Simulation summary

scheelite-type strontium molybdate, V$_\text{O}$ center; r2SCAN with HSE06 band edges (remark: further charges may be stable); unpaired-spin count for q = +2 0.00; unpaired-spin count for q = +1 1; unpaired-spin count for q = 0 0.00
ordered Hg$_{0.5}$Zn$_{0.5}$S [Cm], self-trapped hole (STH); r2SCAN (remark: no self-trapped carrier was found); self-trapping energy E$_{ST}$ 0.00 eV
AlIn$_2$As$_3$(001) surface [I-4m2], outermost layer a half-occupied layer of In, subsurface As and Al, from the bulk band edges; r2SCAN+rVV10; EA 4.0 eV
MoLa$_2$O$_6$ [I4$_1$/acd], La$_\text{i}$ center; r2SCAN with HSE06 band edges; unpaired-spin count for q = +3 0.00; unpaired-spin count for q = +2 1; unpaired-spin count for q = +1 2
C$_8$H$_{14}$N$_2$O$_9$Sr(100) surface [C2/c], outermost layer a half-occupied layer of SrO, subsurface H, from the bulk band edges; r2SCAN+rVV10; ionization potential 5.2 eV
Mo$_{16}$YO$_{44}$ [P1], neutral V$_\text{O}$ center, lattice site 1a (0.0 0.53 0.75), μ_O at the O-rich limit; r2SCAN+U (remark: Another defect let the crystal relax to a form that is 6 meV per atom lower, so the crystal is unstable at 0 K, and these numbers are for the undistorted form); variation of the total magnetic moment 6 μB
C$_2$H$_5$KN$_3$O$_3$PS$_2$(1-10) surface [P-1], outermost layer S, subsurface a half-occupied layer of H and HN; r2SCAN+rVV10; surface energy per unit area 0.2 J/m²
molybdenite (molybdenum disulfide) [P6$_3$/mmc], Cl$_\text{S}$-P$_\text{S}$ pair; HSE06; association energy (Cl$_\text{S}^{+1}$ + P$_\text{S}^{-1}$ ⇌ (Cl$_\text{S}$-P$_\text{S}$)$^{0}$, energy cost of separating the pair) 0.50 eV; association energy (Cl$_\text{S}^{0}$ + P$_\text{S}^{-1}$ ⇌ (Cl$_\text{S}$-P$_\text{S}$)$^{-1}$, energy cost of separating the pair) 0.01 eV
Ru$_3$TiO$_8$ [Immm], dilute-limit Bi incorporation; r2SCAN (remark: it replaces Ru; with a chemical potential of -1.38 eV for the replaced atom); ΔH$_{sol}$ (elemental solute reference) -0.36 eV
Gd$_3$Al$_5$O$_{12}$ garnet; r2SCAN; magnetic moment 0.0 Bohr magnetons per atom
ordered Ga$_{0.25}$Al$_{1.75}$O$_3$ [R-3], Si$_\text{Ga}$ center, Δμ at the growth limit of lowest defect ΔH$_f$; r2SCAN with HSE06 band edges; defect formation energy E^f for a mid-gap Fermi level 0.81 eV
Rh$_{0.375}$Zr$_{2.625}$N$_4$ [Pnma], substitutionally disordered alloy; r2SCAN; formation energy from the elements -1.5 eV/atom
sulvanite NbCu$_3$Te$_4$(100) surface, outermost layer a half-occupied layer of Cu, subsurface 2 Te; r2SCAN+rVV10; vertical relaxation of surface copper (negative towards the centre of the slab) -0.36 Å
ordered Ge$_{0.1875}$Si$_{0.8125}$ [P1], N$_\text{Ge}$ center, crystallographic site 1a located at 0, 0, 0; r2SCAN with HSE06 band edges; unpaired-spin count for q = +1 0.00; unpaired-spin count for q = 0 1; unpaired-spin count for q = -1 0.00
B1 strontium telluride, La$_\text{Sr}$ center, Δμ at the growth limit of lowest defect ΔH$_f$; r2SCAN+rVV10 with HSE06 band edges (remark: further charges may be stable); defect formation energy at the valence band maximum (q = +1) -1.80 eV
BiAlNi$_2$Ti$_2$ [I-42d], V$_\text{Al}$ center, Δμ at the growth limit of lowest defect ΔH$_f$; r2SCAN with HSE06 band edges; defect formation energy at the valence band maximum (q = +3) 2.70 eV; defect formation energy at the valence band maximum (q = +2) 2.91 eV; defect formation energy at the valence band maximum (q = +1) 3.21 eV; defect formation energy at the valence band maximum (q = 0) 3.61 eV; defect formation energy at the valence band maximum (q = -1) 4.31 eV; defect formation energy at the valence band maximum (q = -2) 5.11 eV
Sr$_3$LiSbO$_6$(11-20) surface [R-3c], outermost layer 2 Sr, subsurface 2 O, from the bulk band edges; r2SCAN; ionization potential 3.9 eV
maricite-type VMgAgO$_4$, v$_\text{V}$ center; r2SCAN with HSE06 band edges (remark: further charges may be stable); emission linewidth at 300 K for electron capture by the -1 charge state 0.41 eV
Mg$_2$SeO$_3$F$_2$ [Pnma], Mg$_\text{i}$ center, Δμ at the growth limit of lowest defect ΔH$_f$; r2SCAN with HSE06 band edges (remark: further charges may be stable); defect formation energy at the valence band maximum (q = +2) -2.34 eV; defect formation energy at the valence band maximum (q = +1) 1.15 eV; defect formation energy at the valence band maximum (q = 0) 4.70 eV
Rh$_3$Si$_4$(011) surface [Pnma], outermost layer Si, subsurface RhSi; r2SCAN; direction-averaged surface stress (tensile positive) -0.3 N/m
Ru$_3$Ti$_2$As$_2$ [R3m], O$_\text{As}$ center, Wyckoff position 3a at (0, 0, 0.25), chemical potentials most favourable to the defect; r2SCAN with HSE06 band edges (remark: further charges may be stable); defect formation energy at the valence band maximum (q = 0) 4.78 eV; defect formation energy at the valence band maximum (q = -1) 4.78 eV; defect formation energy at the valence band maximum (q = -3) 5.12 eV
RbNbO3 [P4mm], Ba on Rb's site; r2SCAN with HSE06 band edges; trap depth E$_c$ − E$_t$ (+1/0) 0.01 eV
BeSiAsP [I2$_1$2$_1$2$_1$], C$_\text{As}$ center; DD-RSH-CAM; trap level E$_t$ − E$_v$ (0/−1) 0.07 eV; trap depth E$_c$ − E$_t$ (0/−1) 1.53 eV
Ga$_3$PtSr$_2$(10-10) surface [P-6m2], outermost layer Ga (out of PtGa), subsurface a half-occupied layer of Ga and 2 Sr; r2SCAN; work function 3.6 eV